Computed values

| crystal | symmetry | case | functional | remark | result |
|---|---|---|---|---|---|
| Langmuir–Hinshelwood step SiBr* + H* → HBr* + Si* on Si-terminated NbSi$_2$(10$\bar{1}$2) | - | - | RPBE//rev-vdW-DF2 | the saddle has no imaginary mode on a rigid slab | reaction barrier referenced to the separately adsorbed reactants 1.80 eV |
| amorphous In-Ga-Zn oxide (In:Ga:Zn = 1:1:2) | - | Zn atom (bonded to 5 O; to 4 O without the defect; 2.51 Å from the defect) at interstitial H (charge +1; as a hydroxyl; nearest metals In at 2.5 Å, Zn at 2.5 Å, Zn at 2.5 Å, Ga at 2.9 Å and In at 3.2 Å) | r2SCAN | not checked against measurements; a learned potential made the glass; without the cell's charged background, about 0.2 eV higher per unit of positive charge; with the core hole its sign may differ | initial-state Zn 1s core-level binding energy shift relative to the Zn average in the defect-free film 0.35 eV; initial-state Zn 1s core-level binding energy shift relative to the same atom in the defect-free structure 0.39 eV |
| gas-phase reaction SeH(nPr) → SeH + nPr | - | - | a collision-limit estimate on r2SCAN-D4//PBE0-D3(BJ) | not checked against measurements | upper bound on log10(k∞/s⁻¹) at 200 °C -8.9; upper bound on log10(k∞/s⁻¹) at 300 °C -4.2; upper bound on log10(k∞/s⁻¹) at 400 °C -0.9 |
| gas-phase silylation SiH2Cl2 + SiH2Cl2 → SiH2ClSiHCl2 + HCl | - | - | transition-state theory with Eckart tunneling on ωB97M-V//ωB97X-D3(BJ) | not checked against measurements | log₁₀ of the rate coefficient in cm³ molecule⁻¹ s⁻¹ at 100 °C in the high-pressure limit -49.2; log₁₀ of the rate coefficient in cm³ molecule⁻¹ s⁻¹ at 200 °C in the high-pressure limit -41.8; log₁₀ of the rate coefficient in cm³ molecule⁻¹ s⁻¹ at 300 °C in the high-pressure limit -36.9; log₁₀ of the rate coefficient in cm³ molecule⁻¹ s⁻¹ at 400 °C in the high-pressure limit -33.5 |
| the gas-phase reaction Al(CH3)ClI → AlClI + CH3 | - | - | PBE0-D3(BJ) | not checked against measurements | ΔH$_{rxn}$ at 298 K 327.6 kJ mol⁻¹; ΔS at 298 K and 1 bar 142 J/(mol K) |
| aqueous conversion of [Cu(C3H6NO2)(H2O)] (linear, singlet, ligand bound by 1 amine N) to [Cu(C3H6NO2)(H2O)3] (tetrahedral, singlet, ligand bound by 1 amine N) | - | balanced by liquid water; ligand, in any protonation state: β-alaninate | ωB97M-V/SMD//B3LYP-D4 with 12 explicit outer waters and a learned potential's vibrations | not checked against measurements; unsure by about 10 kJ/mol | ΔG°(25 °C) 13.0 kJ mol⁻¹ |
| gas-phase reaction NiCl2(AsH3) → NiCl2 + AsH3 | - | - | a collision-limit estimate on ωB97M-V//PBE0-D3(BJ) | not checked against measurements | upper bound on log10(k∞/s⁻¹) at 200 °C 8.9; upper bound on log10(k∞/s⁻¹) at 300 °C 10.0; upper bound on log10(k∞/s⁻¹) at 400 °C 10.8 |
| uncovered (0001) face of ruthenium | - | band of the antisymmetric C-H stretch of CH3 bonded to N (the higher in wavenumber of 2 such; 7 modes per cell) at the reacting site after the step Hf(NMe2)4 → Hf(NMe2)3* + NMe2*, supercell cross-section 1.0 nm² | PBEsol | such values missed their lab check in r2SCAN+rVV10; the product may have lower forms | intensity-weighted band center in the harmonic approximation 2933 cm^-1 |
| gas-phase oxygen atom transfer (OAT) reaction of Co(CO)₃ with N₂O forming CoO(CO)₃ and N₂ | - | - | ωB97M-V//ωB97X-D3(BJ) | this method missed its lab check on transition metals' reaction enthalpies | heat of reaction ΔH at 298 K -110.6 kJ mol⁻¹; free enthalpy of reaction Δ$_r$G at 100 °C and 1 bar -119.1 kJ mol⁻¹; free enthalpy of reaction Δ$_r$G at 200 °C and 1 bar -121.3 kJ mol⁻¹; free enthalpy of reaction Δ$_r$G at 300 °C and 1 bar -123.5 kJ mol⁻¹; free enthalpy of reaction Δ$_r$G at 400 °C and 1 bar -125.9 kJ mol⁻¹ |
| cubic AlNbNi$_2$ | No. 225 | - | PBEsol | not checked against measurements; the lattice has imaginary phonons at 295 K in one or more functionals | spin-summed Fermi surface area 24.3 Å⁻²; Fermi velocity averaged over the Fermi surface 3.67 ×10⁵ m/s; electronic density of states at the Fermi energy, N(E$_F$) 0.561 states/(eV atom) |
| gaseous PMe | - | - | ωB97M-V//PBE0-D3(BJ) | - | ground-state spin multiplicity, M = 2S + 1 3 |
| the reaction COOH* → CO* + OH* on Co/Si-terminated CoSi2(110) | - | - | rev-vdW-DF2 | this method missed its lab check; the saddle is mainly another motion than the bond's breaking | transition-state energy relative to the adsorbed reactant 0.86 eV |
| CH3N(CH3)CH2CN(CH3)CH3 adsorbed on Co(0001) | - | - | rev-vdW-DF2 | - | net atoms-in-molecules (AIM) charge of the adsorbate -0.39 e; adsorption-induced work function change at a coverage of one adsorbate per 0.85 nm² -1.78 eV; highest harmonic wavenumber of the adsorbate 3005 cm^-1 |
| monoclinic P21/c HfO$_2$ with 12.5% cation-site La doping and 3.12% of O sites vacant for charge compensation | - | cell and ions relaxed to zero stress, single Hf$_{28}$La$_4$O$_{62}$ SQS cell | PBEsol | not checked against measurements | average high-frequency dielectric constant ε$_∞$ 4.89 |
| diamond cubic Si | - | substitutional aluminum dopant, defect charge -1, concentration 1e20 cm⁻³, carrier-phonon scattering not included | HSE06 (partly with r2SCAN force constants) + T-matrix and Boltzmann transport | the same calculation in r2SCAN missed its lab check on dopants that give free carriers | avg. phonon-defect scattering rate (ΔIFC only, f = 1 THz) 0.019 ns⁻¹; avg. phonon-defect scattering rate (ΔIFC only, f = 1.5 THz) 0.10 ns⁻¹; avg. phonon-defect scattering rate (ΔIFC only, f = 2 THz) 0.35 ns⁻¹; avg. phonon-defect scattering rate (ΔIFC only, f = 3 THz) 3.8 ns⁻¹; avg. phonon-defect scattering rate (ΔIFC only, f = 4 THz) 50 ns⁻¹; avg. phonon-defect scattering rate (ΔIFC only, f = 6 THz) 37 ns⁻¹ |
| a-TiO$_2$ slab with 4.1 surface OH per nm² | - | reaction O-[C4H12NSi]* + Hf(NMe2)4 → O-Hf(NMe2)3* + [C4H12NSi]NMe2* (Hf(NMe2)4 = tetrakis(dimethylamido)hafnium) at a full inhibitor layer of bis(dimethylamino)dimethylsilane (bound by SiMe2(NMe2)2 + H* → SiC4H12N* + C2H7N; 2.0 per nm²), simulation cell cross-section 1.46 nm² | rev-vdW-DF2//r2SCAN+rVV10 | not checked against measurements; one patch of a glass that a learned potential made | energy of the adsorbed products relative to the separated reactants -0.47 eV |
| amorphous Ta2O5 with 4.7 OH per nm² | - | reaction O-H* + MoO2(acac)2 → O-MoO2(acac)* + Hacac (MoO2(acac)2 = bis(acetylacetonato)dioxomolybdenum), 1.27 nm² cell, gas at 10 Pa | transition-state theory on ωB97M-V//r2SCAN+rVV10 | r2SCAN+rVV10 missed its lab check on sticking probabilities; a higher saddle may lie on the way; a lower path may exist; one patch of a glass that a learned potential made; the slab has a lower form | Arrhenius activation energy of the reaction from the adsorbed state at 250 °C 0.27 eV; log10 of the rate constant from the adsorbed state in s⁻¹ at 250 °C 10.2; lg(k$_{rev}$/s⁻¹), T = 250 °C 8.5; lg of the reactive collision probability at the surface at 250 °C 0.0 |
| dissociation of adsorbed CH$_3$NH$_2$ into CH$_2$NH$_2$* and H* on Al-terminated Al$_3$Ti(110) | - | - | harmonic transition-state theory on optB88-vdW//rev-vdW-DF2 | the same calculation in rev-vdW-DF2 missed its lab check on barriers | lg(k$_{fwd}$/s⁻¹) at 200 °C -4.2; lg(k$_{fwd}$/s⁻¹) at 300 °C -1.3; lg(k$_{fwd}$/s⁻¹) at 400 °C 0.7; log10 of the reaction probability per gas-surface collision at 300 °C -9.2 |
| monoclinic (P21/c) ZrO2 with La on 12.5% of the cation sites and compensating vacancies on 3.12% of the O sites, with the dopants filling adjacent cation planes in turn, normal to the polar phase's a axis | - | supercell of Zr$_{28}$La$_4$O$_{62}$, σ$_{ij}$ = 0 for all components | HSE06 | not checked against measurements | minimum pseudocubic lattice parameter 5.220 angstrom; intermediate pseudo-cubic cell parameter 5.222 angstrom; pseudocubic long-axis length 5.378 angstrom |
| MoO(OH)Cl$_2$* → Mo(OH)Cl$_2$* + O* on the Mo/N-terminated β-Mo$_2$N(001) surface | - | - | rev-vdW-DF2 | the program warned about an electronic state | Mo-O bond length in the transition state (breaking bond) 3.63 angstrom; magnitude of the imaginary vibrational wavenumber at the saddle point, slab kept rigid 84 cm^-1; net charge on the adsorbate at the saddle point (Bader partitioning) -1.52 e; ZPVE correction to the forward barrier height -0.04 eV |
| amorphous In-Ga-Zn oxide (In:Ga:Zn = 4:2:3) | - | In atom (bonded to 5 O; 2.96 Å from the defect) at interstitial H (charge -1; as H on metal; nearest metals In at 1.9 Å, In at 2.1 Å, In at 3.0 Å, Zn at 3.3 Å and Ga at 3.6 Å) | r2SCAN | such values missed their lab check, which had only other elements; a learned potential made the glass; usually not the lowest form at this charge | C_Q (e²qQ/h) of ¹¹⁵In 205 MHz; quadrupole asymmetry parameter η 0.77 |
| [Ge(OH)$_3$]- in aqueous media | - | trigonal-pyramidal geometry, singlet state | ωB97M-V/SMD//B3LYP-D4 with 12 explicit outer waters | - | ⟨Σq_IAO⟩ of the outer waters -0.34 e |
| reaction Co(EtCp)* → Co* + (EtCp)* on Al/Co-terminated CoAl(110) | - | - | rev-vdW-DF2 | this method missed its lab check; DFT didn't follow the whole path | transition-state energy relative to the adsorbed reactant 1.39 eV |
| H-occupied O vacancy in amorphous In-Zn oxide with In:Zn = 1:2 | - | site-averaged, N = 5, first shell 1 In + 3 Zn, E$_C$ − E$_F$ = 0, w.r.t. ½O$_2$ and ½H$_2$ | HSE06 | a learned potential made the glass; not checked against measurements | ΔE$_f$ (charge +1) 2.36 eV |
| low-density amorphous InGaZnO$_4$ (5.24 g/cm³) | - | O atom (bonded to 2 Ga and 1 Zn; 2.88 Å from the defect) at interstitial H (charge -1; as H on metal; nearest metals Ga at 1.6 Å, Zn at 2.4 Å, Zn at 2.4 Å, Zn at 2.8 Å and In at 3.0 Å) | HSE06 on r2SCAN geometries | such values missed their lab check; a learned potential made the glass; usually not the lowest form at this charge | ¹⁷O QCC (C_Q) 4.16 MHz |
| In2O3 (Ia-3) with Cl on 4.17% of the O sites (1.9×10²¹ cm⁻³) | - | periodic array of neutral dopants, at the undoped r2SCAN lattice, no spin-orbit coupling | LAK on r2SCAN geometries | not checked against measurements | dopant-induced energy shift of the lowest-lying state split from the valence-band edge -0.103 eV; weight of the lowest split VBM level in the spectral function 18 %; energy shift upon doping of the second-lowest component of the split valence band maximum -0.045 eV; weight of the second-lowest split VBM level in the spectral function 74 % |
| SiCl(CH$_3$)$_2$ on W(110) | - | - | rev-vdW-DF2 | some starts fell apart, so it may be short-lived | nearest surface W distance from adsorbate Si 2.53 angstrom; nearest surface W distance from adsorbate Cl 2.57 angstrom; longest intra-adsorbate C-Si bond length 1.91 angstrom; adsorbate Si–Cl bond length 2.27 angstrom |
| amorphous oxide with a metal composition of In:Ga:Zn = 3:1:2 | - | O atom (neighbours Zn at 2.03 Å (which has 4 O), In at 2.12 Å (6 O), In at 2.14 Å (5 O), Zn at 2.23 Å (4 O); 3.64 Å from the defect) at an O vacancy holding two H (charge 0; as two H on metals; the missing O was bonded to 2 In, 1 Ga and 1 Zn; nearest metals In at 2.1 Å, In at 2.1 Å, Ga at 2.3 Å, Zn at 2.8 Å and Ga at 3.3 Å) | r2SCAN ΔSCF | not checked against measurements; a learned potential made the glass; includes a lasting rearrangement of the glass | ΔBE(O 1s) relative to the O mean in the defect-free film -0.28 eV |
| cubic AsGa | No. 216 | Ni_i at the Ga-terminated core of the 30° Shockley partial, Burgers vector 1/6⟨112⟩, line along ⟨110⟩, glide plane (111), core structure: glide set, with its core atoms paired along the line, one defect per 16.0 Å of line | r2SCAN | not checked against measurements | ε(+2/+1) − E$_{VBM}$,bulk at the core 0.23 eV; ε(+1/0) − E$_{VBM}$,bulk at the core 0.23 eV; (+1/0) transition level above the bulk valence band maximum for the defect in bulk material 0.17 eV |
| pseudomorphic Ti/Re(0001) | - | - | RPBE | the same calculation in r2SCAN+rVV10 missed its lab check on wetting | formation energy per atom of monolayer 1 relative to the unstrained bulk metal (negative = wetting) -0.23 eV; layer-resolved formation energy per atom, ML 2, relative to unstrained bulk metal 0.13 eV; layer-resolved formation energy per atom, ML 3, relative to unstrained bulk metal 0.13 eV; change in surface energy on adding the first monolayer, relative to the bulk metal -0.55 J/m2; cohesive energy per atom of the first monolayer on the substrate, including film–substrate bonding, vs. free atoms (positive = bound) 5.04 eV; subsurface burial energy of the first monolayer, per atom (negative if burial is favored) 0.04 eV |
| single Nb atom on freestanding 1H-TaS$_2$ monolayer with an S divacancy formed by removing the top and bottom S atoms of one column | - | - | rev-vdW-DF2 | the same calculation in r2SCAN+rVV10 missed its lab check; a lower state that displaces an atom of the sheet isn't counted | adsorption energy at the most stable site, relative to the isolated atom (positive = bound) 6.86 eV; ΔE at the most stable site vs. bulk Nb 0.49 eV; energy of the lowest-energy site referenced to the adatom on the pristine sheet 0.02 eV |
| HfO$_2$ (monoclinic, (010) orientation) between TiN(001) electrode layers | - | O atom (bonded to 3 Hf at 1.99 to 2.15 Å; 2.6 Å from the defect's centre; 4.1 Å into the monoclinic HfO2(010) from the electrode's outer plane) at interstitial N (2.1 Å into the monoclinic HfO2(010) from the electrode's outer plane) in a stack | LAK ΔSCF on r2SCAN geometries | atoms' shifts narrowly missed their lab check; one small model of the interface; the stack has a lower, rebuilt form; includes a wider rearrangement of the stack; atoms move off their sites; the shift's zero is unsure by a few tenths of an eV | oxygen 1s core-electron binding energy relative to its average between 3 and 5.5 Å from the metal in defect-free monoclinic HfO$_2$(010) -0.40 eV |